[rev-vdW-DF2] splitting of surface-bound AlH(acac) into AlH and acac adsorbates on the CoAl(110) surface terminated by aluminum and cobalt, acac: acetylacetonate (remark: this method puts whole depositions too far uphill): ΔE_rxn (species adsorbed separately) = 1.03 eV